formula	space group	case	method	remark	substitution energy [eV]
ordered K₀.₅Na₀.₅MgAs	Pmm2	Si_As defect (site 2 of 2), -1.5% biaxial strain in the (100) plane, 1/8 doping	MACE-MPA-0 (machine-learned potential)	-	1.94
Fe₇Co	Im-3m	Pt_Co defect, substitution level 1/4	DFT (PBE)	-	-0.28
NbWS2Se2	P3m1	In substituting for Nb, 1 in 4	DFT-LDA	doubtful: it includes the strain energy of another functional's geometry	3.96
Td-tungsten ditelluride	-	I_Te defect (site 3 of 4), substitution level 1/16	optB86b-vdW	doubtful: it includes the strain energy of another functional's geometry	0.18
silicon	P-1	As_Si defect (site 4 of 4), substitution level 1/32	SevenNet-0 (machine-learned potential)	-	-0.15
Mo2SeTe3	P3m1	Sb substituting for Te (site 3 of 3), 1 in 12	r2SCAN+rVV10	doubtful: it includes the strain energy of another functional's geometry	1.21
ordered AlP₀.₂As₀.₈	R3m	In_Al defect (site 1 of 5), substitution level 1/15	DFT (PBEsol)	-	0.59
ordered W₀.₅Mo₀.₅S₁.₅Te₀.₅	P3m1	Sb_W defect (next to 3 S and 3 Te), substitution level 1/6	PBE+D3(BJ)	-	4.15
Zr₅HfCN₅	P3m1	S_N defect (site 1 of 5), substitution level 1/15	DFT (PBEsol)	-	2.08
Y₃ScCu₄	Im-3m	Ca_Sc defect, substitution level 1/4	RPBE	doubtful: it includes the strain energy of another functional's geometry	0.14
antimony phosphate	P2₁/m	Ge_P defect, substitution level 1/4	PBE+D3(BJ)	doubtful	4.06
ordered Hf₀.₇₅Ti₀.₂₅N	P-1	Hf-site vanadium (site 2 of 2), +1.5% biaxial strain in the (010) plane (cubic {110}), 1 in 12 substituted	DFT (PBE)	doubtful	1.73
Nb₂Cr₂CN	P4mm	Ta_Nb defect (next to 4 C and 1 N), substitution level 1/8	DFT (r2SCAN)	-	-0.11
ordered Ge₀.₁₂₅Si₀.₈₇₅	Amm2	Ga_Ge defect, substitution level 1/4	DFT (PBEsol)	doubtful	0.65
Ge2Sb2Te5	Cm	Bi substituting for Sb (site 1 of 2), 1 in 8	PET-MAD-S 1.6 (machine-learned potential)	-	-0.27
ordered W₀.₅Mo₀.₅S₁.₅Se₀.₅	R3m	As_Se defect, ε_biaxial = -1.5%, strain plane (0001) in the ordered-cell basis, doping level 1/4	DFT-LDA	doubtful: it includes the strain energy of another functional's geometry	1.65
Ga4Al3As7	R3m	Sn substituting for Al (site 2 of 3), 1 in 9	MACE-MPA-0 (machine-learned potential)	-	1.14
Y₂CdS₄	I4₁/amd	In_Cd defect, substitution level 1/4	DFT (r2SCAN)	-	0.69
Pb₃S₂Se	P-3m1	Cl_S defect, substitution level 1/8	PET-MAD-S 1.6 (machine-learned potential)	-	-0.18
MgScAlO₄	R3m	Ti_Al defect, ε_biaxial = +0.5%, strain plane (0001) in the ordered-cell basis, doping level 1/4	DFT (PBE)	-	1.35
ordered ScIn₀.₅Al₀.₅O₃	R3	Cd_Al defect, substitution level 1/4	PET-OMat-S (machine-learned potential)	-	6.06
C15 Laves phase BaPd₂	Fd-3m	Cu_Pd defect, substitution level 1/16	SCAN	doubtful: it includes the strain energy of another functional's geometry	1.07
PbSbS₂Br	C2/m	Cl_S defect (4-fold site), substitution level 1/12	r2SCAN+rVV10	-	-0.22
GeSi₂	P3m1	As_Si defect (next to 4 Si), substitution level 1/16	MS2	doubtful: it includes the strain energy of another functional's geometry	0.66
pyrite-type palladium diselenide	-	Cu_Pd defect, substitution level 1/8	DFT (PBEsol)	-	0.50
ReAl6	Cmcm	Zn substituting for Al (site 2 of 3), 1 in 24	DFT (PBE)	-	0.17
Cs₅RbCl₆	P-3m1	S_Cl defect (site 3 of 3), substitution level 1/18	DFT (PBEsol)	-	3.53
GaAl₅Sb₆	P3m1	Zn_Al defect (site 1 of 5), substitution level 1/15	SCAN	doubtful: it includes the strain energy of another functional's geometry	0.68
anatase-type zirconia	I4₁/amd	Ti_Zr defect, substitution level 1/10	vdW-DF-C09	doubtful: it includes the strain energy of another functional's geometry	1.15
calcite-type gallium borate	-	Ge_B defect, substitution level 1/8	DFT (PBE)	doubtful: it includes the strain energy of another functional's geometry	5.39
Sn2Si3C4Ge	Cm	B substituting for C (site 4 of 4), 1 in 12	DFT (PBEsol)	-	-0.36
demicheleite-(I) (BiSI)	Pnma	Te substituting for I, 1 in 8	DFT-LDA	doubtful: it includes the strain energy of another functional's geometry	1.98